| compound | symmetry | method | remark | formation energy [eV per atom] |
|---|---|---|---|---|
| LaNdO₃ | No. 156 | LDA | - | -3.69 |
| Al4As3Sb | Amm2 | GGA-PBEsol | - | -0.32 |
| ZnSnO3 | R32 | SevenNet-l3i5 (machine-learned potential) | - | -1.50 |
| GeTe₃S | No. 8 | optB88-vdW | doubtful: it includes the strain energy of another functional's geometry | -0.01 |
| HfZr₃C₂Ge₂ | No. 35 | r²SCAN | - | -0.23 |
| Nb₂S₅ | No. 10 | r²SCAN | doubtful: it includes the strain energy of another functional's geometry | -0.73 |
| TiVO₃ | No. 161 | GGA-PBE | - | -2.64 |
| Rb₂KFeO₃ | No. 12 | PBE+U | - | -1.61 |